With MACE-MPA-0 (machine-learned potential), we obtain for the (001) surface of La2PdAs in Cmcm (8.7 Å film) a surface energy per unit area of 0.94 J/m2.
Calculations on Co substituting for Al in delafossite CuAlO2 in R-3m (1 in 16) with DFT-HSE06 (remark: doubtful: it includes the strain energy of another functional's geometry) yield a substitutional energy of 4.24 eV.
With r2SCAN+rVV10, we obtain for trigonal HgGaTeI in P3m1 a formation energy from the elements of -0.44 eV/atom.
With DFT-r2SCAN, we obtain for a tetragonal ordered In$_{0.2}$Al$_{0.8}$Sb(100) slab in I$\bar{4}$ (d$_{slab}$ = 14.8 Å) an electron affinity (EA) of 4.38 eV.
Calculations on a monoclinic In$_2$AlF$_6$(010) slab in C2/m (d$_{slab}$ = 10.8 Å) with r2SCAN+D4 yield an average DOS within approximately ±0.2 eV of the Fermi level of 0.052 states/eV per atom.
With PET-OMat-S (machine-learned potential), we obtain for an orthorhombic Ag$_3$AsS$_4$(100) slab in Pmn2$_1$ (d$_{slab}$ = 3.9 Å) a surface energy per unit area of 0.31 J/m2.
With DFT-r2SCAN, we obtain for a slab model of the (0001) surface of Li$_2$NiO$_2$ (roughly 10 Å in thickness, outermost Li sites occupied by Cu) a work function of 4.32 eV.
With DFT-PBEsol, we obtain for a neutral vacant Ba site (Va$_{Ba}$) in rhombohedral Ba$_2$SrZn$_2$Ga$_2$ in R$\bar{3}$m (28-atom supercell, elemental reference states) an E$_f$ of 1.84 eV.
Calculations on tetragonal Sr$_2$MnS$_2$F$_2$ in P$\bar{4}$m2 with DFT-r2SCAN yield a maximum spin magnetic moment on a single atom of 4.132 μB.
Calculations on cubic InGa$_4$Bi in F$\bar{4}$3m with MACE-MPA-0 (machine-learned potential) yield a formation energy from the elements of 0.05 eV/atom.
With DFT-PBEsol, we obtain for trigonal Ni$_4$Ag$_3$In$_3$ in P$\bar{3}$m1 an average DOS within approximately ±0.4 eV of the Fermi level of 0.576 states/eV per atom.
Calculations on an Y substitutional on Nb (Y$_{Nb}$) in cubic Li$_3$NbO$_4$ in I$\bar{4}$3m (1 of 4 replaced) with DFT-PBEsol yield a substitutional energy of 4.73 eV.
Calculations on tetragonal Cu$_2$InFeSe$_4$ in I$\bar{4}$2m with sX-LDA yield a maximum spin magnetic moment on a single atom of 4.362 μB.
With DFT-HSE06, we obtain for Ag (remark: doubtful) an average DOS within approximately ±0.4 eV of the Fermi level of 0.272 states/eV per atom.
Calculations on Hg substituting for Sb in CrSbSe3 in Pnma (1 in 8) with PBEsol+DMFT yield a largest screened d-shell local moment in the paramagnetic phase of 3.231 μB and a largest equal-time local magnetic moment of any d shell of 3.445 μB.
Calculations on a 2D slab of monoclinic PdSnSe$_3$ in P2$_1$/m (thickness of 2 layers) with rVV10 yield an energy of cleavage of 0.47 J/m2.
Calculations on monoclinic Li$_2$CdCoN$_2$ in Cm with DFT-r2SCAN (remark: doubtful: a missing or small moment may come from starting with too little spin, or none) yield a ρ$_{calc}$ of 5.251 g cm⁻³, a mean NN distance of 2.003 Å and a mean interatomic distance between cadmium and its 10 nearest neighbouring atoms of 2.787 Å.
With DFT-r2SCAN, we obtain for hexagonal Hf$_4$AuZnN$_2$ in P$\bar{6}$m2 a length of lattice vector a of 3.234 Å, a c of 13.86 Å, a ρ$_{calc}$ of 13.29 g cm⁻³, a mean NN distance of 2.407 Å and a shortest interatomic contact of 2.241 Å.
Calculations on a trigonal PbMn$_2$Cl$_6$(10$\bar{1}$1) slab in P$\bar{3}$1m (d$_{slab}$ = 12.4 Å) with SOGGA yield a magnetic moment per atom of 1.11 μ_B/atom.
Calculations on the (001) surface of CsC2N5 in C2/c (15.0 Å film) with SevenNet-0+D3(BJ) (machine-learned potential) yield a surface energy per unit area of 0.12 J/m2.
With SCAN+rVV10, we obtain for a neutral Sn-on-Fe antisite (Sn$_{Fe}$) in cubic Fe$_3$Sn$_7$ in Im$\bar{3}$m (40-atom cell, Fe-rich growth conditions) (remark: doubtful: it includes the strain energy of another functional's geometry) an E$_f$ of -0.44 eV.
With DFT-HSE06, we obtain for neutral interstitial Ar (Ar$_{i}$) in rhombohedral MgNi$_2$IrO$_6$ in R3 (40-atom simulation cell) (remark: doubtful) a theoretical HOMO-LUMO energy gap ΔE$_{HL}$ of 0.000 eV, a net spin magnetisation per cell of 6 μB and a maximum spin magnetic moment on a single atom of 1.574 μB.
Calculations on a Br substitutional on S (Br$_{S}$) (site 3 of 7) in trigonal TaMo$_3$S$_7$Se in P3m1 (1 of 28 replaced) with optB86b-vdW (remark: doubtful: it includes the strain energy of another functional's geometry) yield a substitutional energy of -0.16 eV.
With DFT (LDA), we obtain for a trigonal La$_3$Bi$_2$S(11$\bar{2}$0) slab in P$\bar{3}$m1 (d$_{slab}$ = 8.9 Å) (remark: doubtful: it includes the strain energy of another functional's geometry) a surface energy per unit area of 0.98 J/m2.
With DFT-PBEsol, we obtain for the (010) surface of PbHfO3 in P21/m (8.6 Å film) an electron affinity (EA) of 2.39 eV.
With DFT-r2SCAN, we obtain for a tetragonal Ru$_2$PtCuAl$_2$(110) slab in P4/mmm (d$_{slab}$ = 8.5 Å) a surface energy per unit area of 1.89 J/m2.
With rev-vdW-DF2, we obtain for a 2D slab of orthorhombic PtS$_2$ in Pbca (thickness of 4 layers) an ionization energy of 5.43 eV.
With DFT-r2SCAN, we obtain for Fe5IrCo8 in Amm2 a formation energy from the elements of -0.03 eV/atom.
Calculations on ilmenite-type LiNbO3 in R-3 with M05-2X yield a theoretical maximum gap around the Fermi energy of 8.858 eV and a theoretical HOMO-LUMO energy gap ΔE$_{HL}$ of 8.858 eV. As measured, LiNbO3 (R3c) has a band gap of 4.19 eV (ultraviolet reflectivity).
With TASK, we obtain for substitutional nitrogen on the oxygen site (NO) (site 2 of 9) in O9S2U in P-1 (2.78% N substitution) (remark: doubtful) a theoretical maximum gap around the Fermi energy of 1.667 eV.
Calculations on an Ir substitutional on Al (Ir$_{Al}$) in L12 TiAl$_3$ (1 of 24 replaced) with DFT-PBEsol yield a substitutional energy of -2.08 eV.
With DFT-r2SCAN, we obtain for Ir substituting for Pd (site 1 of 3) in Pd4Ni2Ge2Si in Amm2 (1 in 16) an average DOS within approximately ±0.4 eV of the Fermi level of 0.300 states/eV per atom.